Simulation summary

[r2SCAN + T-matrix and Boltzmann transport] 3C-SiC [F-43m], N on C's site, charge +1, no free-carrier scattering, 1e20 defects/cm³ (remark: this method missed its lab check on dopants that give free carriers; the defect's scattering is probably a little low; the change in the bonds probably reaches beyond the atoms calculated): LTC at 300 K with the defect modelled solely by changes in interatomic force constants = 484 W/m-K